Calculated properties

| crystal | theory | work of separation [J/m²] | shortest distance across [Å] | contact potential [eV] |
|---|---|---|---|---|
| PtCoO₂ (011̄2) on an Y₂C₃ (110) substrate | r2SCAN+rVV10 | 2.65 | 2.14 | 1.98 |